{"compound": "Ti4AlSnC2", "space_group": "P-6m2", "system": "(11-20) surface, 4.6 Å film", "method": "HSE12s", "work function [eV]": 3.6}
{"compound": "Al1 Zn1 Zr2", "system": "slab cut parallel to the (100) plane, about 11 Å thick ({110} on the underlying tetragonal axes), with Tl for the outermost Al", "method": "vdW-DF2", "work function [eV]": 4.2}
{"compound": "Cl6 Cu2 Mo1", "system": "neutral vacancy on the copper sublattice in a sheet, 36-atom cell", "method": "DFT-r2SCAN", "remark": "doubtful", "work function [eV]": 6.2}
{"compound": "Fe2 Ni3 Pt4", "space_group": "C2/m", "system": "(100) surface, 7.8 Å film", "method": "DFT-r2SCAN", "work function [eV]": 4.4}
{"compound": "Rh3 Ta1", "system": "slab cut parallel to the (111) plane, about 11 Å thick, with Pd for the outermost Rh", "method": "vdW-DF3-opt2", "work function [eV]": 5.3}
{"compound": "Nb3 Ti4", "space_group": "I4/mmm", "system": "(110) surface, 4.6 Å film", "method": "r2SCAN+D3(BJ)", "work function [eV]": 4.4}
{"compound": "Cd1 Li2 Sb1", "space_group": "Fm-3m", "system": "(110) surface, 7.1 Å film", "method": "DFT-r2SCAN", "work function [eV]": 3.9}
{"compound": "V3Se4", "space_group": "P63/m", "system": "(0001) surface, 8.3 Å film", "method": "DFT (LDA)", "work function [eV]": 4.6}
{"compound": "Ag1 Cu9", "space_group": "P4/mmm", "system": "(110) surface, 7.3 Å film", "method": "DFT (LDA)", "work function [eV]": 4.7}
{"compound": "Mo1 Ta3", "space_group": "Imma", "system": "(110) surface, 7.9 Å film", "method": "DFT-HSE06", "work function [eV]": 3.9}
{"compound": "Ba6CaMg", "system": "(100) film, about 10 Å thick ({110} on the underlying tetragonal axes), with Li for the outermost Ca", "method": "DFT-PBEsol", "work function [eV]": 2.5}
{"compound": "Ca8Y", "space_group": "I4/mmm", "system": "(001) surface, 8.2 Å film", "method": "DFT-r2SCAN", "work function [eV]": 2.7}